| Formula | Symmetry | Method | Result |
|---|---|---|---|
| RbFeAs2O7 | P-1 | r²SCAN+U | nearest neighbours (As–O) 1.66 Å; nearest neighbours (Fe–O) 1.99 Å; nearest neighbours (Rb–O) 2.89 Å |
| PtRh5Se8 | F-43m, no. 216 | r²SCAN | nearest neighbours (Rh–Se) 2.39 Å; nearest neighbours (Pt–Se) 2.43 Å |
| BaRuO5 | R-3c | r²SCAN | nearest neighbours (Ru–O) 1.76 Å; nearest neighbours (Ba–O) 2.69 Å |
| diindium trisulfide (In2S3) | R-3, no. 148 | r²SCAN | nearest neighbours (In–S) 2.58 Å |
| Pd2Cu2Au5 | P-1 | r²SCAN | nearest neighbours (Cu–Au) 2.72 Å; nearest neighbours (Pd–Cu) 2.73 Å; nearest neighbours (Pd–Au) 2.75 Å |
| NaCdInBr4 | P21/m, no. 11 | r²SCAN+rVV10 | nearest neighbours (Cd–Br) 2.58 Å; nearest neighbours (Na–Br) 2.92 Å; nearest neighbours (In–Br) 3.13 Å |
| ordered PdSn0.25Ge0.75 | Pm, no. 6 | r²SCAN | nearest neighbours (Pd–Ge) 2.50 Å; nearest neighbours (Pd–Sn) 2.65 Å |
| CoIr2 | C2/m, no. 12 | r²SCAN | nearest neighbours (Ir–Ir) 2.57 Å; nearest neighbours (Co–Co) 2.60 Å; nearest neighbours (Co–Ir) 2.61 Å |
| La2Rh9B6 | P6/mmm, no. 191 | r²SCAN | nearest neighbours (Rh–B) 2.14 Å; nearest neighbours (La–Rh) 3.01 Å |
| C9H10BF4NO2 | P-1 | r²SCAN+rVV10 | nearest neighbours (H–O) 0.98 Å; nearest neighbours (H–N) 1.03 Å; nearest neighbours (C–H) 1.08 Å; nearest neighbours (C–O) 1.23 Å; nearest neighbours (C–C) 1.34 Å; nearest neighbours (B–F) 1.39 Å |
| LaAu2Ga2Sn | P-3m1, no. 164 | r²SCAN | nearest neighbours (Au–Ga) 2.63 Å; nearest neighbours (Au–Sn) 3.04 Å; nearest neighbours (La–Ga) 3.20 Å |
| ZrCoGe3 | Pbcm, no. 57 | r²SCAN | nearest neighbours (Co–Ge) 2.38 Å; nearest neighbours (Ge–Ge) 2.66 Å; nearest neighbours (Zr–Ge) 2.78 Å |